## perovskite RhNdO₃
r²SCAN results
one-dimensional r.m.s. amplitude of vibration of neodymium atoms at 0 K: 0.032 Å
one-dimensional r.m.s. amplitude of vibration of rhodium atoms at 0 K: 0.030 Å
one-dimensional r.m.s. amplitude of vibration of oxygen atoms at 0 K: 0.054 Å

## Ni₄Co₃ (#139)
r²SCAN results
one-dimensional r.m.s. amplitude of vibration of cobalt atoms at 0 K: 0.039 Å
one-dimensional r.m.s. amplitude of vibration of nickel atoms at 0 K: 0.038 Å

## rock-salt RbI (Fm-3m)
r²SCAN+rVV10 results
one-dimensional r.m.s. amplitude of vibration of rubidium atoms at 0 K: 0.059 Å
one-dimensional r.m.s. amplitude of vibration of iodine atoms at 0 K: 0.054 Å

## Pb₃Li₁₄K₂O₁₄ (#71)
r²SCAN results
one-dimensional r.m.s. amplitude of vibration of potassium atoms at 0 K: 0.073 Å
one-dimensional r.m.s. amplitude of vibration of lithium atoms at 0 K: 0.080 Å
one-dimensional r.m.s. amplitude of vibration of lead atoms at 0 K: 0.028 Å
one-dimensional r.m.s. amplitude of vibration of oxygen atoms at 0 K: 0.059 Å

## cubic perovskite MnSrO₃
r²SCAN+U results
one-dimensional r.m.s. amplitude of vibration of strontium atoms at 0 K: 0.037 Å
one-dimensional r.m.s. amplitude of vibration of manganese atoms at 0 K: 0.034 Å
one-dimensional r.m.s. amplitude of vibration of oxygen atoms at 0 K: 0.059 Å

## PdGeF₆ (#148)
r²SCAN results
one-dimensional r.m.s. amplitude of vibration of palladium atoms at 0 K: 0.037 Å
one-dimensional r.m.s. amplitude of vibration of germanium atoms at 0 K: 0.036 Å
one-dimensional r.m.s. amplitude of vibration of fluorine atoms at 0 K: 0.062 Å

## PtCoF₆ (#163)
r²SCAN+U results
one-dimensional r.m.s. amplitude of vibration of cobalt atoms at 0 K: 0.042 Å
one-dimensional r.m.s. amplitude of vibration of platinum atoms at 0 K: 0.029 Å
one-dimensional r.m.s. amplitude of vibration of fluorine atoms at 0 K: 0.061 Å

## NbAg₃Te₄ (#215)
r²SCAN+rVV10 results
one-dimensional r.m.s. amplitude of vibration of silver atoms at 0 K: 0.049 Å
one-dimensional r.m.s. amplitude of vibration of niobium atoms at 0 K: 0.038 Å
one-dimensional r.m.s. amplitude of vibration of tellurium atoms at 0 K: 0.043 Å

## tetragonal CdP₂
r²SCAN results
one-dimensional r.m.s. amplitude of vibration of cadmium atoms at 0 K: 0.044 Å
one-dimensional r.m.s. amplitude of vibration of phosphorus atoms at 0 K: 0.050 Å

## In₂MnF₆ (#2)
r²SCAN+U results
one-dimensional r.m.s. amplitude of vibration of manganese atoms at 0 K: 0.047 Å
one-dimensional r.m.s. amplitude of vibration of indium atoms at 0 K: 0.040 Å
one-dimensional r.m.s. amplitude of vibration of fluorine atoms at 0 K: 0.067 Å

## SrBaTeSe (#160)
r²SCAN+rVV10 results
one-dimensional r.m.s. amplitude of vibration of barium atoms at 0 K: 0.040 Å
one-dimensional r.m.s. amplitude of vibration of strontium atoms at 0 K: 0.045 Å
one-dimensional r.m.s. amplitude of vibration of tellurium atoms at 0 K: 0.041 Å
one-dimensional r.m.s. amplitude of vibration of selenium atoms at 0 K: 0.046 Å

## MgSrTe₂ (#166)
r²SCAN+rVV10 results
one-dimensional r.m.s. amplitude of vibration of strontium atoms at 0 K: 0.045 Å
one-dimensional r.m.s. amplitude of vibration of magnesium atoms at 0 K: 0.069 Å
one-dimensional r.m.s. amplitude of vibration of tellurium atoms at 0 K: 0.041 Å

## Cd4Te3Se (P-43m)
r²SCAN+rVV10 results
one-dimensional r.m.s. amplitude of vibration of cadmium atoms at 0 K: 0.049 Å
one-dimensional r.m.s. amplitude of vibration of tellurium atoms at 0 K: 0.043 Å
one-dimensional r.m.s. amplitude of vibration of selenium atoms at 0 K: 0.047 Å

## zabuyelite (Li₂CO₃)
r²SCAN results
one-dimensional r.m.s. amplitude of vibration of lithium atoms at 0 K: 0.082 Å
one-dimensional r.m.s. amplitude of vibration of carbon atoms at 0 K: 0.053 Å
one-dimensional r.m.s. amplitude of vibration of oxygen atoms at 0 K: 0.065 Å

## BaCuCO₃F₂ (#57)
r²SCAN results
one-dimensional r.m.s. amplitude of vibration of barium atoms at 0 K: 0.039 Å
one-dimensional r.m.s. amplitude of vibration of copper atoms at 0 K: 0.043 Å
one-dimensional r.m.s. amplitude of vibration of carbon atoms at 0 K: 0.051 Å
one-dimensional r.m.s. amplitude of vibration of oxygen atoms at 0 K: 0.060 Å
one-dimensional r.m.s. amplitude of vibration of fluorine atoms at 0 K: 0.069 Å

## YCo2Si2 (I4/mmm)
r²SCAN results
one-dimensional r.m.s. amplitude of vibration of yttrium atoms at 0 K: 0.036 Å
one-dimensional r.m.s. amplitude of vibration of cobalt atoms at 0 K: 0.037 Å
one-dimensional r.m.s. amplitude of vibration of silicon atoms at 0 K: 0.044 Å